When the crystalline Ru3Ni–amorphous HfO2 interface, with 7 O/nm² at the interface is calculated with r²SCAN (remark: a learned potential made the glass; this method failed its lab check), the effective work function of the metal on the dielectric is 5.426 eV.
We ran r²SCAN on the crystalline CuW–amorphous HfSiO4 interface (remark: a learned potential made the glass; this method failed its lab check) and found that its effective work function of the metal on the dielectric is 4.356 eV.
When the crystalline Pt3Mo–amorphous ZrO2 interface, with 4.5 O/nm² at the interface is calculated with r²SCAN (remark: a learned potential made the glass; this method failed its lab check), the effective work function of the metal on the dielectric is 5.155 eV.
We ran r²SCAN on the crystalline NbYC2–amorphous HfO2 interface, with 2 O/nm² at the interface (remark: a learned potential made the glass; this method failed its lab check) and found that its effective work function of the metal on the dielectric is 3.432 eV.
When the BeHf–amorphous HfO2 interface is calculated with r²SCAN (remark: a learned potential made the glass; this method failed a lab check: effective work function on HfO₂), the effective work function of the metal on the dielectric is 3.513 eV.
We ran r²SCAN on the crystalline W3AlC4–amorphous HfSiO4 interface, with 4.5 O/nm² at the interface (remark: a learned potential made the glass; this method failed its lab check) and found that its effective work function of the metal on the dielectric is 4.622 eV.
When the In3Be–amorphous Al2O3 interface is calculated with r²SCAN (remark: a learned potential made the glass; this method failed a lab check: effective work function on HfO₂), the effective work function of the metal on the dielectric is 3.793 eV.
We ran r²SCAN on TaTi on amorphous HfSiO4 (remark: a learned potential made the glass; this method failed a lab check: effective work function on HfO₂) and found that its effective work function of the metal on the dielectric is 3.985 eV.
We ran r²SCAN on the crystalline Nb3ZrN4–amorphous Al2O3 interface, with 7 O/nm² at the interface (remark: a learned potential made the glass; this method failed its lab check) and found that its effective work function of the metal on the dielectric is 5.276 eV.
We ran r²SCAN on crystalline HfC on amorphous HfO2 with 2 O/nm² between them (remark: a learned potential made the glass; this method failed its lab check) and found that its effective work function of the metal on the dielectric is 5.389 eV.
When the NbTc–amorphous HfO2 interface is calculated with r²SCAN (remark: a learned potential made the glass; this method failed a lab check: effective work function on HfO₂), the effective work function of the metal on the dielectric is 3.807 eV.
When the largely disordered AlBa–amorphous HfO2 interface is calculated with r²SCAN (remark: a learned potential made the glass; this method failed its lab check), the effective work function of the metal on the dielectric is 3.293 eV.
We ran r²SCAN on the crystalline TaWC2–amorphous Al2O3 interface, with 7 O/nm² at the interface (remark: a learned potential made the glass; this method failed its lab check) and found that its effective work function of the metal on the dielectric is 4.583 eV.
When largely disordered Zr3Pt on amorphous ZrO2 with 2 O/nm² between them is calculated with r²SCAN (remark: a learned potential made the glass; this method failed its lab check), the effective work function of the metal on the dielectric is 3.572 eV.
When Ir3Ti on amorphous SiO2 is calculated with r²SCAN (remark: a learned potential made the glass), the effective work function of the metal on the dielectric is 4.445 eV, the separated-electrode WF is 4.352 eV and the ideal work of separation with unrelaxed surfaces is 1.141 J/m².
When the In3La–amorphous Al2O3 interface is calculated with r²SCAN (remark: a learned potential made the glass; this method failed a lab check: effective work function on HfO₂), the effective work function of the metal on the dielectric is 3.719 eV.
When the crystalline V3Zr–amorphous HfO2 interface, with 2 O/nm² at the interface is calculated with r²SCAN (remark: a learned potential made the glass; this method failed its lab check), the effective work function of the metal on the dielectric is 3.528 eV.
We ran r²SCAN on the crystalline ZrAlN2–amorphous ZrO2 interface, with 4.5 O/nm² at the interface (remark: a learned potential made the glass; this method failed its lab check) and found that its effective work function of the metal on the dielectric is 3.597 eV.
When the Zn3Tl–amorphous ZrO2 interface is calculated with r²SCAN (remark: a learned potential made the glass; this method failed a lab check: effective work function on HfO₂), the effective work function of the metal on the dielectric is 3.878 eV.
We ran r²SCAN on the Ti3Ta–amorphous SiO2 interface (remark: a learned potential made the glass) and found that its effective work function of the metal on the dielectric is 3.838 eV, its separated-electrode WF is 3.528 eV and its ideal work of separation with unrelaxed surfaces is 3.222 J/m².
When the crystalline Nb3Zn–amorphous ZrO2 interface is calculated with r²SCAN (remark: a learned potential made the glass; this method failed its lab check), the effective work function of the metal on the dielectric is 3.598 eV.
When the Cd3Mo–amorphous Al2O3 interface is calculated with r²SCAN (remark: a learned potential made the glass; this method failed a lab check: effective work function on HfO₂), the effective work function of the metal on the dielectric is 3.862 eV.
When the crystalline Pd–amorphous Al2O3 interface, with 7 O/nm² at the interface is calculated with r²SCAN (remark: a learned potential made the glass; this method failed its lab check), the effective work function of the metal on the dielectric is 6.782 eV.
We ran r²SCAN on crystalline V3HfN4 on amorphous HfO2 with 4.5 O/nm² between them (remark: a learned potential made the glass; this method failed its lab check) and found that its effective work function of the metal on the dielectric is 5.076 eV.
We ran r²SCAN on the CoSb–amorphous ZrO2 interface (remark: a learned potential made the glass; this method failed a lab check: effective work function on HfO₂) and found that its effective work function of the metal on the dielectric is 4.691 eV.
We ran r²SCAN on the Al3Ca–amorphous HfO2 interface (remark: a learned potential made the glass; this method failed a lab check: effective work function on HfO₂) and found that its effective work function of the metal on the dielectric is 3.227 eV.
When the Tc3Mo–amorphous Al2O3 interface is calculated with r²SCAN (remark: a learned potential made the glass; this method failed a lab check: effective work function on HfO₂), the effective work function of the metal on the dielectric is 4.162 eV.
When crystalline Ti3Tl on amorphous HfO2 with 2 O/nm² between them is calculated with r²SCAN (remark: a learned potential made the glass; this method failed its lab check), the effective work function of the metal on the dielectric is 3.761 eV.
When the largely disordered Y3Mo–amorphous ZrO2 interface, with 4.5 O/nm² at the interface is calculated with r²SCAN (remark: a learned potential made the glass; this method failed its lab check), the effective work function of the metal on the dielectric is 3.610 eV.
We ran r²SCAN on the crystalline Rh3Mo–amorphous Al2O3 interface (remark: a learned potential made the glass; this method failed its lab check) and found that its effective work function of the metal on the dielectric is 4.950 eV.
We ran r²SCAN on the largely disordered CuNb–amorphous HfSiO4 interface, with 7 O/nm² at the interface (remark: a learned potential made the glass; this method failed its lab check) and found that its effective work function of the metal on the dielectric is 4.962 eV.
We ran r²SCAN on the crystalline Hf3W–amorphous ZrO2 interface, with 2 O/nm² at the interface (remark: a learned potential made the glass; this method failed its lab check) and found that its effective work function of the metal on the dielectric is 3.506 eV.